DFT results

Q: What does hybrid DFT (HSE06) give for Cs3K2AuAs2 [R-3m, #166]?
A: The calculated band-gap energy is 1.5 eV.